| compound | symmetry | system | theory | remark | result | lab value |
|---|---|---|---|---|---|---|
| HfTiNi2Si2 | Amm2 | -1.5% biaxial strain in the (001) plane | optB86b-vdW | - | density of states within about 0.2 eV of the Fermi level 0.535 states/eV per atom | - |
| O4VY | I41/amd | - | HSE06 hybrid DFT | - | lattice constant a 7.122 Å; lattice constant c 6.269 Å; density 4.257 g/cm³; mean distance to the nearest neighbour 1.800 Å; shortest distance from V to its first shell of neighbours 1.698 Å; longest distance from V to its first shell of neighbours 1.698 Å | a = 7.12, c = 6.29 Å (zircon), density 4.22 g/cm³ (298 K) |
| MoNi2 | P63/mmc | - | SevenNet-0 (machine-learned potential) | - | elastic constant C44 49.41 GPa; Poisson's ratio (Hill average) 0.370; longitudinal speed of sound in a polycrystal 5.841 km/s; transverse speed of sound in a polycrystal 2.654 km/s; elastic Debye temperature 387.7 K | - |
| AsCa4ClS2 | I4/mmm | - | HSE06 hybrid DFT | - | calculated smallest direct gap 2.296 eV; shear modulus (Hill average) 34.52 GPa; Young's modulus (Hill average) 84.03 GPa; elastic constant C11 118.0 GPa; elastic constant C12 21.29 GPa; elastic constant C13 20.44 GPa | - |
| Mo | Fd-3m | - | BEEF-vdW | - | density of states within about 0.2 eV of the Fermi level 1.480 states/eV per atom | - |
| ClIPSbSr4 | P-1 | P-1 ordered phase | SG4 | doubtful: it includes the strain energy of another functional's geometry | energy relative to the P2/m order -4.173 meV/atom | - |
| ordered CoGa0.8Al0.2 | P4/mmm | - | HSE06 hybrid DFT | - | lowest optical phonon at the zone centre (negative if imaginary) 86.00 cm⁻¹ | - |
| As2S3 | P-1 | - | GLLB-SC | - | calculated smallest direct gap 3.412 eV | As2S3 (phase not stated): smallest direct gap 2.9 eV (single crystal, 10 K, strong direct-transition edge, optical absorption) |